Simulation summary

tetragonal (P42/nmc) Hf0.25Zr0.75O2 with Sc on 6.25% of the cation sites and compensating vacancies on 1.56% of the O sites, stress-free, one quasi-random Zr23Hf7Sc2O63 cell by r2SCAN+rVV10 → mean q_B(Sc) 2.13 e, mean q_B(Zr) 2.70 e, mean q_B(Hf) 2.73 e, mean q_B(O) -1.36 e
w-AlN:Sc with Sc at 33.3% of cation sites, located in every other (0001) cation plane, no applied stress or strain, modeled with an Al32Sc16N48 cell by r2SCAN+rVV10 → mean q_B(Sc) 1.87 e, mean q_B(Al) 2.49 e, mean q_B(N) -2.28 e
monoclinic (P21/c) ZrO2 with Sc on 6.25% of the cation sites and compensating vacancies on 1.56% of the O sites, clamped to the polar phase's (001) plane at +1% biaxial strain, in its own lowest orientation, one quasi-random Zr30Sc2O63 cell by r2SCAN+rVV10 → mean q_B(Sc) 2.12 e, mean q_B(Zr) 2.68 e, mean q_B(O) -1.34 e
polar orthorhombic (Pca21) Hf0.5Zr0.5O2 with Sc on 6.25% of the cation sites and compensating vacancies on 1.56% of the O sites, film orientation (001), +3% biaxial strain, Hf15Zr15Sc2O63 simulation cell, one quasi-random structure by r2SCAN+rVV10 → mean q_B(Sc) 2.12 e, mean q_B(Hf) 2.73 e, mean q_B(Zr) 2.69 e, mean q_B(O) -1.36 e
(Sc, F)-codoped Pbcn ZrO2 with 12.5% of the cations replaced by Sc and 6.25% of the anions by F, zero external stress, random alloy modelled by one Zr28Sc4O60F4 SQS by r2SCAN+rVV10 → mean q_B(Sc) 2.15 e, mean q_B(Zr) 2.70 e, mean q_B(O) -1.35 e, mean q_B(F) -0.82 e
t-Hf0.75Zr0.25O2:Sc (P42/nmc) with 6.25% Sc on the cation sublattice and 1.56% charge-compensating V_O on the O sublattice, zero external stress, random alloy modelled by one Hf23Zr7Sc2O63 SQS by r2SCAN+rVV10 → mean q_B(Sc) 2.12 e, mean q_B(Hf) 2.74 e, mean q_B(Zr) 2.70 e, mean q_B(O) -1.37 e
t-HfO2:Sc (P42/nmc) with 6.25% Sc on the cation sublattice and 1.56% charge-compensating V_O on the O sublattice, Hf30Sc2O63 SQS supercell, one configuration, matched to the polar phase's (001) plane at -3% biaxial strain, own lowest-energy orientation by r2SCAN+rVV10 → mean q_B(Sc) 2.12 e, mean q_B(Hf) 2.73 e, mean q_B(O) -1.37 e
monoclinic (P21/c) Hf0.5Zr0.5O2 with Sc on 12.5% of the cation sites and compensating vacancies on 3.12% of the O sites, stress-free, one quasi-random Hf14Zr14Sc4O62 cell by r2SCAN+rVV10 → mean q_B(Sc) 2.11 e, mean q_B(Hf) 2.71 e, mean q_B(Zr) 2.68 e, mean q_B(O) -1.35 e
monoclinic (P21/c) HfO2 with Sc on 6.25% of the cation sites and Nb on 6.25% of the cation sites, stress-free, one quasi-random Hf28Sc2Nb2O64 cell by r2SCAN+rVV10 → mean q_B(Sc) 2.12 e, mean q_B(Hf) 2.72 e, mean q_B(Nb) 2.88 e, mean q_B(O) -1.35 e
scandium and tantalum co-doped tetragonal-phase ZrO2 (P42/nmc), at 6.25% and 6.25% of cation sites, respectively, zero external stress, random alloy modelled by one Zr28Sc2Ta2O64 SQS by r2SCAN+rVV10 → mean q_B(Sc) 2.14 e, mean q_B(Zr) 2.70 e, mean q_B(Ta) 3.02 e, mean q_B(O) -1.34 e
cation-codoped polar orthorhombic ZrO2 containing Sc (12.5% of cation sites) and Ta (12.5% of cation sites), zero external stress, random alloy modelled by one Zr24Sc4Ta4O64 SQS by r2SCAN+rVV10 → mean q_B(Sc) 2.13 e, mean q_B(Zr) 2.69 e, mean q_B(Ta) 3.04 e, mean q_B(O) -1.33 e
wurtzite GaN doped with Sc (25% of all cation sites), with the dopants filling adjacent c-planes in sequence, no applied stress or strain, modeled with a Ga36Sc12N48 cell by r2SCAN+rVV10 → mean q_B(Sc) 1.85 e, mean q_B(Ga) 1.65 e, mean q_B(N) -1.70 e
polar orthorhombic (Pca21) HfO2 with Sc on 12.5% of the cation sites and compensating vacancies on 3.12% of the O sites, film orientation (001), +2% biaxial strain, Hf28Sc4O62 simulation cell, one quasi-random structure by r2SCAN+rVV10 → mean q_B(Sc) 2.12 e, mean q_B(Hf) 2.73 e, mean q_B(O) -1.37 e